DFT results

centrosymmetric orthorhombic (Pbcn) HfO2 with Sr dopants on 6.25% and Mo dopants on 6.25% of the metal sites, zero pressure, one Hf28Sr2Mo2O64 SQS by r2SCAN+rVV10 (remark: not checked against measurements) → min(apc, bpc, cpc) 4.987 Å, length of the middle pseudocubic axis 5.157 Å, longest edge of the pseudocubic cell 5.610 Å
antipolar orthorhombic (Pbca) ZrO2 with Gd on 12.5% of the cation sites and F on 6.25% of the anion sites, stress-free, one quasi-random Zr28Gd4O60F4 cell by GGA-PBEsol (remark: not checked against measurements) → min(apc, bpc, cpc) 5.084 Å, length of the middle pseudocubic axis 5.137 Å, longest edge of the pseudocubic cell 5.281 Å
tetragonal P42/nmc HfO2 with Al substituting 6.25% of the cation sites and H substituting 3.12% of the anion sites, zero pressure, one Hf30Al2O62H2 SQS by r²SCAN (remark: not checked against measurements; the tetragonal cell has distorted in this method) → min(apc, bpc, cpc) 5.042 Å, length of the middle pseudocubic axis 5.057 Å, longest edge of the pseudocubic cell 5.210 Å
t-Hf0.5Zr0.5O2:Zn (P42/nmc) with 3.12% Zn on the cation sublattice and 1.56% charge-compensating V_O on the O sublattice, coherent with the (111) plane of the polar phase at +2% biaxial strain, in its own most stable orientation, one SQS supercell (Zr16Hf15ZnO63) by r²SCAN (remark: not checked against measurements; the tetragonal cell is distorted, and is tetragonal only on average) → min(apc, bpc, cpc) 5.099 Å, length of the middle pseudocubic axis 5.112 Å, longest edge of the pseudocubic cell 5.238 Å
HfO2 (polar orthorhombic, No. 29) doped with Y and Ta on 6.25% and 6.25% of the cation sites respectively, coherent with the (001) plane of the polar phase at 0% biaxial strain, in its own most stable orientation, one SQS supercell (Hf28Y2Ta2O64) by DFT-LDA (remark: not checked against measurements) → min(apc, bpc, cpc) 4.989 Å, length of the middle pseudocubic axis 5.009 Å, longest edge of the pseudocubic cell 5.189 Å
antipolar orthorhombic (Pbca) ZrO2 with Gd on 12.5% of the cation sites and compensating vacancies on 3.12% of the O sites, clamped to the polar phase's (001) plane at +2% biaxial strain, in its own lowest orientation, one quasi-random Zr28Gd4O62 cell by r2SCAN+rVV10 (remark: not checked against measurements) → min(apc, bpc, cpc) 5.018 Å, length of the middle pseudocubic axis 5.212 Å, longest edge of the pseudocubic cell 5.399 Å
AFE Pbca ZrO2 containing substitutional N (3.12% of anion sites) and compensating O vacancies (1.56% of O sites), in-plane lattice fixed to that of the (111)-oriented polar phase under -2% biaxial strain, own lowest-energy orientation, Zr32O61N2 supercell by r2SCAN+rVV10 (remark: not checked against measurements) → min(apc, bpc, cpc) 5.016 Å, length of the middle pseudocubic axis 5.065 Å, longest edge of the pseudocubic cell 5.220 Å
La,H-codoped monoclinic Hf0.5Zr0.5O2 (P21/c) with La on 3.12% of cation sites and H on 1.56% of anion sites, zero pressure, one Zr16Hf15LaO63H SQS by HSE (remark: not checked against measurements) → min(apc, bpc, cpc) 5.157 Å, length of the middle pseudocubic axis 5.199 Å, longest edge of the pseudocubic cell 5.324 Å
t-phase HfO2 (space group P42/nmc) with 6.25 cation% Al and 3.12 cation% Mo, zero pressure, one Hf29Al2MoO64 SQS by GGA-PBEsol (remark: not checked against measurements; the tetragonal cell is distorted, and is tetragonal only on average) → min(apc, bpc, cpc) 5.036 Å, length of the middle pseudocubic axis 5.060 Å, longest edge of the pseudocubic cell 5.224 Å
P42/nmc Hf0.5Zr0.5O2 containing 3.12 cation% Sr, compensating O vacancies on 1.56% and further uncompensated O vacancies on 3.12% of the O sites, zero pressure, one Zr16Hf15SrO61 SQS by r²SCAN (remark: not checked against measurements; the tetragonal cell is distorted, and is tetragonal only on average) → min(apc, bpc, cpc) 5.101 Å, length of the middle pseudocubic axis 5.106 Å, longest edge of the pseudocubic cell 5.168 Å
yttrium and molybdenum co-doped ZrO2, antipolar orthorhombic phase (Pbca), at 6.25% and 3.12% of cation sites, respectively, zero pressure, one Zr29Y2MoO64 SQS by DFT-LDA (remark: not checked against measurements) → min(apc, bpc, cpc) 4.998 Å, length of the middle pseudocubic axis 5.041 Å, longest edge of the pseudocubic cell 5.216 Å
antipolar orthorhombic (Pbca) HfO2 with Y on 12.5% of the cation sites and compensating vacancies on 3.12% of the O sites, clamped to the polar phase's (111) plane at -2% biaxial strain, in its own lowest orientation, one quasi-random Hf28Y4O62 cell by r2SCAN+rVV10 (remark: not checked against measurements) → min(apc, bpc, cpc) 5.035 Å, length of the middle pseudocubic axis 5.081 Å, longest edge of the pseudocubic cell 5.180 Å
calcium and tungsten co-doped HfO2, antipolar orthorhombic phase (Pbca), at 3.12% and 3.12% of cation sites, respectively, zero pressure, one Hf30CaWO64 SQS by r2SCAN+rVV10 (remark: not checked against measurements) → min(apc, bpc, cpc) 4.995 Å, length of the middle pseudocubic axis 5.053 Å, longest edge of the pseudocubic cell 5.220 Å
polar orthorhombic (Pca21) ZrO2 with Sr on 6.25% of the cation sites and compensating vacancies on 3.12% of the O sites, clamped to the polar phase's (111) plane at -2% biaxial strain, in its own lowest orientation, one quasi-random Zr30Sr2O62 cell by r2SCAN+rVV10 (remark: not checked against measurements) → min(apc, bpc, cpc) 5.042 Å, length of the middle pseudocubic axis 5.113 Å, longest edge of the pseudocubic cell 5.253 Å
Sr-doped antipolar orthorhombic Pbca Hf0.75Zr0.25O2 with 3.12% Sr on the cation sites and 1.56% charge-compensating O vacancies on the O sites, zero pressure, one Hf23Zr8SrO63 SQS by r²SCAN (remark: not checked against measurements) → min(apc, bpc, cpc) 5.023 Å, length of the middle pseudocubic axis 5.100 Å, longest edge of the pseudocubic cell 5.257 Å
t-phase ZrO2 (space group P42/nmc) with 6.25 cation% Ca and 12.5 cation% Ta, zero pressure, one Zr26Ta4Ca2O64 SQS by GGA-PBEsol (remark: not checked against measurements) → min(apc, bpc, cpc) 5.068 Å, length of the middle pseudocubic axis 5.079 Å, longest edge of the pseudocubic cell 5.180 Å
tetragonal (P42/nmc) HfO2 with Ba on 3.12% of the cation sites and W on 3.12% of the cation sites, stress-free, one quasi-random Hf30BaWO64 cell by r2SCAN+rVV10 (remark: not checked against measurements; the tetragonal cell is distorted, and is tetragonal only on average) → min(apc, bpc, cpc) 5.081 Å, length of the middle pseudocubic axis 5.092 Å, longest edge of the pseudocubic cell 5.208 Å
barium and tungsten co-doped Hf0.5Zr0.5O2, antipolar orthorhombic phase (Pbca), at 3.12% and 3.12% of cation sites, respectively, zero pressure, one Hf15Zr15BaWO64 SQS by GGA-PBEsol (remark: not checked against measurements) → min(apc, bpc, cpc) 5.027 Å, length of the middle pseudocubic axis 5.081 Å, longest edge of the pseudocubic cell 5.246 Å
Pbcn-phase HfO2 with Y substituting 6.25% of the cations, compensated by O vacancies at 1.56% of O sites, coherent with the (001) plane of the polar phase at -2% biaxial strain, in its own most stable orientation, one SQS supercell (Hf30Y2O63) by GGA-PBEsol (remark: not checked against measurements) → min(apc, bpc, cpc) 4.932 Å, length of the middle pseudocubic axis 5.136 Å, longest edge of the pseudocubic cell 5.696 Å
polar orthorhombic (Pca21) Hf0.5Zr0.5O2 with Sc on 12.5% of the cation sites and compensating vacancies on 3.12% of the O sites, coherent with the (111) plane of the polar phase at +2% biaxial strain, in its own most stable orientation, one SQS supercell (Hf14Zr14Sc4O62) by r²SCAN (remark: not checked against measurements; the best-oriented polar phase is strongly distorted) → min(apc, bpc, cpc) 5.096 Å, length of the middle pseudocubic axis 5.125 Å, longest edge of the pseudocubic cell 5.277 Å
antipolar orthorhombic (Pbca) ZrO2 with uncompensated vacancies on 3.12% of the O sites, clamped to the polar phase's (111) plane at +2% biaxial strain, in its own lowest orientation, Zr32O62 cell by r2SCAN+rVV10 (remark: not checked against measurements) → min(apc, bpc, cpc) 5.088 Å, length of the middle pseudocubic axis 5.104 Å, longest edge of the pseudocubic cell 5.307 Å
non-polar orthorhombic (Pbcn) HfO2 with Ho on 6.25% of the cation sites and compensating vacancies on 1.56% of the O sites, stress-free, one quasi-random Hf30Ho2O63 cell by r²SCAN (remark: not checked against measurements) → min(apc, bpc, cpc) 4.943 Å, length of the middle pseudocubic axis 5.233 Å, longest edge of the pseudocubic cell 5.715 Å